Computed values

Formula; System; Theory; Remark; Result
gaseous SiCl(NMe2); name: chloro(dimethylamido)silicon; binary-encounter-Bethe (BEB) theory on Hartree-Fock orbitals with an ωB97M-V threshold; not checked against measurements; "total electron impact ionisation cross-section at 70 eV 13.8 Å²; total electron impact ionisation cross-section at 100 eV 13.2 Å²; total electron impact ionisation cross-section at 200 eV 10.3 Å²; total electron impact ionisation cross-section at 500 eV 5.94 Å²; total electron impact ionisation cross-section at 1000 eV 3.57 Å²"
rutile TiO2/SiO2 (100) superlattice; 7 and 1 cation planes in turn, stress-free, space group P2/m; r2SCAN+rVV10; not checked against measurements; "VBM O fraction 0.99; titanium character of the conduction-band-edge states 0.94; oxygen character of the conduction-band-edge states 0.05"
H interstitial near the amorphous Al2O3/amorphous InGaZn4O7 interface; 0.8 Å into the amorphous Al2O3 from interface 1, bonded to 1 O at charge +1, bonded to 1 Ga at charge -1, Fermi level at the VBM of amorphous InGaZn4O7, against H2 molecules; r²SCAN; "one site in one model; includes a wider rearrangement of the stack; not checked against measurements"; formation energy, charge state -1 2.46 eV
unsupported 8-cation-layer HfO2 (001) slab cleaved from the tetragonal P42/nmc phase; indexed on a 3.6 × 3.6 × 5.2 Å cell, bare; r2SCAN+rVV10; this method missed its lab check; "bulk-referenced out-of-plane strain between cation planes 1 and 2 (labeled from the surface, two-face average) 2.0 %; bulk-referenced out-of-plane strain between cation planes 2 and 3 (labeled from the surface, two-face average) 0.8 %; bulk-referenced out-of-plane strain between cation planes 3 and 4 (labeled from the surface, two-face average) 0.4 %; bulk-referenced out-of-plane strain between cation planes 4 and 5 (labeled from the surface, two-face average) 0.3 %"